With HSE06, we obtain for the Be_Al–Mg_Al pair in Al1 N1 (charge 0, spin 1, about C1 symmetry, nucleus: Mg with 4 N at 1.99 to 2.21 Å, part of the defect, 3.8 Å from the atom with the most spin) (remark: the isotropic part lacks core polarization) a ²⁵Mg A-tensor eigenvalue closest to zero of -0.10 MHz, a principal value of A(²⁵Mg) with the second-largest magnitude of 3.25 MHz and a largest-magnitude ²⁵Mg A-tensor eigenvalue of 3.34 MHz.